Crystal  System  Functional  Remark  Conduction band minimum below the vacuum level [eV]
InGaSSe  freestanding sheet  PBE+D3(BJ)  doubtful  4.47
WS2  freestanding sheet, bilayer, 180° twist, S on top of W  HSE  -  3.73
ScBiSe2Te  freestanding sheet, 2L, twist angle 0°, Te aligned over a subsurface Se atom  HSE  doubtful: the step to a band edge, which was taken from another method's bands, may not hold here  6.24
CuI  sheet  PBEsol+D3(BJ)+SOC  -  2.69
InGaTe2  freestanding sheet, 2L, parallel orientation, Te eclipsing Te  HSE06@PBE  doubtful  3.85
AsSbSe2Te  freestanding sheet, bilayer, 180° twist, Se on top of Te  PBE+D3(BJ)  doubtful  4.77
Sb2SeTe2  freestanding sheet, bilayer, 180° twist, Te on top of Se  PBE+D3  doubtful  4.95
Bi2S3  freestanding sheet  PBE+D3  -  5.43
WSeTe  freestanding sheet, bilayer, 180° twist, Se on top of Te  rVV10  doubtful  3.42
GeScSbSe4  freestanding sheet  LDA  doubtful  5.12
MoTe2  freestanding sheet, bilayer, one layer rotated by 180°, Te at the hollow site  LDA  -  4.05
Bi2Te2Se  freestanding sheet, two monolayers in the same orientation, tellurium above selenium  HSE  -  4.48
SnS2  sheet  revPBE+D3  -  5.11
MoSe2  freestanding sheet, bilayer, one layer rotated by 180°, Se at the hollow site  GGA-PBE  -  3.92
In2TeSe  sheet, two layers, turned 180°, Se over Te  HSE  doubtful  3.88
CoBr2  freestanding sheet  vdW-DF2  -  5.84
Tl2O  freestanding sheet, bilayer, one layer rotated by 180°, Tl directly above Tl  GGA-PBEsol  -  4.29
GeC  freestanding sheet, bilayer, 180° twist, C on top of Ge  LDA  -  3.45
PbBr2  freestanding sheet, 2L, parallel orientation, Br eclipsing Br  r²SCAN  -  4.10
PbBi2Te4  freestanding sheet  HSE  -  4.29
GaSe  freestanding sheet, bilayer, 180° twist, Se on top of Ga  vdW-DF-cx  -  3.94
MoSeTe  sheet, two layers, turned 180°, Se over Te  PBE+D3(BJ)  doubtful  3.40
PtSeTe  freestanding sheet, bilayer, 180° twist, Te on top of Se  HSEsol  doubtful  5.27
BiSbSe2Te  freestanding sheet, 2L, parallel orientation, Se eclipsing Se  PBE+D3(BJ)  -  4.69
InTe  sheet, two layers, parallel, Te over Te  r²SCAN+rVV10  -  3.92
In2SeS  freestanding sheet  r²SCAN+D4  doubtful  4.37
PtSSe  freestanding sheet, bilayer, 180° twist, S on top of Pt  GGA-PBE  doubtful  4.10
CrPCl  sheet, two layers, turned 180°, P over P  vdW-DF-C09  doubtful  6.30
PtO2  freestanding sheet, 2L, parallel orientation, O eclipsing O  vdW-DF-C09  -  5.52
SnSe2  freestanding sheet  r²SCAN+D3(BJ)  -  5.21
Sb2Te3  freestanding sheet, bilayer, one layer rotated by 180°, Te directly above Te  r²SCAN  -  4.08
PtTe2  freestanding sheet, bilayer, one layer rotated by 180°, Te directly above Te  r²SCAN  -  4.30